Simulation summary

According to GW (G0W0@PBE), rock-salt SrO has a calculated electronic band gap of 4.90 eV. Measurements on SrO (Fm-3m) find a band gap of 5.77 eV.
At the HSE06@PBE level, Al1 In2 N3 (space group I-4m2, no. 119) (+2.4% [001] uniaxial strain) shows a calculated lowest direct bandgap of 1.429 eV.